At the DFT-PBEsol level, Hg2 S1 Se1 in P4/mmm shows an energy of formation of -0.07 eV per atom. At the DFT (LDA) level, anhydrite (CaSO4) in Cmcm (-1.6% uniaxial strain along [100]) shows a hole mass (harmonic mean over directions) of 2.919 m_e, an energy relative to the unstrained cell of 1.566 meV/atom and a uniaxial stress, positive in tension of -2.643 GPa. At the DFT-PBE level, Ge1 Sn1 in I-4m2 shows an energy of formation of 0.17 eV per atom. According to HSE06@PBE, tetragonal lanthanum oxychloride in P4/nmm (under biaxial strain of +3% in the (001) plane) has a computed band gap of 6.71 eV. According to DFT-PBE, rutile-type cobalt(II) fluoride has a lattice constant a of 4.729 Å, a lattice constant c of 3.210 Å, a density of 4.485 g/cm³ and a mean distance to the nearest neighbour of 2.027 Å. In experiments on it, a = 4.695, c = 3.177 Å (rutile) and the density is 4.46 g/cm³ (tetragonal). At the DFT-r2SCAN level, In2O3 in Pnma shows an energy of formation of -1.65 eV per atom. Experiment gives In2O3 (Ia-3) a formation enthalpy of -221.3 kcal/mol (298 K). According to DFT-r2SCAN, Ge1 Se1 Sn1 Te1 in P4mm (remark: doubtful: the gap is so narrow that the bands may be inverted) has a mean electron mass of 0.14 electron masses. At the DFT-r2SCAN level, Zr2AlC MAX phase in P6_3/mmc (under biaxial strain of -2% in the (0001) plane) shows a strain normal to the (0001) plane of 1.113 %.